Crystal & Symmetry & Functional & Computed E$_{gap}$ [eV] \\
\hline
Ca6Sb(BO3)2As & P-3m1 & r2SCAN meta-GGA & 2.58 \\
calcium magnesium carbonate & P$\bar{4}$n2 & HSE06 hybrid DFT & 6.35 \\